Compound; Space group; Theory; Result; lab value
Y2Te2S; R-3m, #166; DFT (r2SCAN); "calculated density 4.88 g cm⁻³; formation energy with respect to competing phases 145 meV atom⁻¹; cohesion energy 4.94 eV/atom"; -
TaIr2; Cmmm; DFT (r2SCAN); "calculated density 20.57 g cm⁻³; formation energy with respect to competing phases -4 meV atom⁻¹; cohesion energy 8.12 eV/atom; electronic DOS g(E_F) 0.42 per eV per atom"; -
KAg3Mg4P4O16; P6_3, #173; DFT (r2SCAN); "calculated density 3.78 g cm⁻³; formation energy with respect to competing phases 247 meV atom⁻¹; cohesion energy 4.81 eV/atom"; -
Gd12Ga4O23; Pm, #6; DFT (r2SCAN); "calculated density 7.58 g cm⁻³; formation energy with respect to competing phases 33 meV atom⁻¹; cohesion energy 6.51 eV/atom"; -
LiNb12C9O6; P-31m, #162; DFT (r2SCAN); "calculated density 6.65 g cm⁻³; formation energy with respect to competing phases 108 meV atom⁻¹; cohesion energy 7.15 eV/atom; electronic DOS g(E_F) 0.13 per eV per atom"; -
indium(I) iodide; Cmcm, #63; r2SCAN+rVV10; "calculated density 5.58 g cm⁻³; formation energy with respect to competing phases -50 meV atom⁻¹; cohesion energy 2.57 eV/atom"; density 5.32 g/cm³, cohesive energy 2.35 eV per atom
ordered Ga0.2Al0.8As; I-4, #82; r2SCAN+rVV10; "calculated density 4.04 g cm⁻³; formation energy with respect to competing phases 2 meV atom⁻¹; cohesion energy 3.90 eV/atom"; -
AgGaSi3H2Cl3; P-1; DFT (r2SCAN); "calculated density 2.92 g cm⁻³; formation energy with respect to competing phases 70 meV atom⁻¹; cohesion energy 3.30 eV/atom"; -
ScVSi; P4/nmm, #129; DFT (r2SCAN); "calculated density 4.14 g cm⁻³; formation energy with respect to competing phases 2 meV atom⁻¹; cohesion energy 5.14 eV/atom; electronic DOS g(E_F) 0.50 per eV per atom"; -
NiPt2InSb2; P6_3/mmc, #194; DFT (r2SCAN); "calculated density 11.57 g cm⁻³; formation energy with respect to competing phases 5 meV atom⁻¹; cohesion energy 4.39 eV/atom; electronic DOS g(E_F) 0.41 per eV per atom"; -
Cr5Al8; I4/m, #87; DFT (r2SCAN); "calculated density 4.10 g cm⁻³; formation energy with respect to competing phases 111 meV atom⁻¹; cohesion energy 3.66 eV/atom; electronic DOS g(E_F) 0.44 per eV per atom"; Cr5Al8 (R3m): density 4.261 g/cm³ (X-ray)
Pt2B; Cmcm, #63; r2SCAN+rVV10; "calculated density 17.61 g cm⁻³; cohesion energy 6.40 eV/atom; electronic DOS g(E_F) 0.454 per eV per atom"; -